Simulation summary

When a sheet of VS2 (on the lattice of TaS2) is calculated with PBE, the net magnetic moment is 0.33 μB/atom.

When BaSrIrO4 (I4mm) (+2.4% biaxial strain in the (001) plane, other dimensions held) is calculated with PBEsol, the mean distance to the nearest neighbour is 2.173 Å, the shortest distance from Ba to its first shell of neighbours is 2.522 Å and the longest distance from Ba to its first shell of neighbours is 2.854 Å.

We ran PBE on AgIn (P4/mmm) (-1% biaxial strain in the (100) plane) and found that its density of states within about 0.2 eV of the Fermi level is 0.332 states/eV per atom, its mean Fermi velocity is 12.03 10⁵ m/s, its energy relative to the unstrained cell is 0.270 meV/atom and its mean in-plane stress, positive in tension is -0.231 GPa.

We ran PBEsol on Ba2CaWO6 (I4/m) and found that its static dielectric constant is 26.5.